| compound | space group | method | remark | formation energy per atom [eV per atom] |
|---|---|---|---|---|
| CdHg2Se3 | C2 | MACE-MPA-0 (machine-learned potential) | doubtful: it relaxed to a cell whose proportions differ from the given one's by over 8% | -0.31 |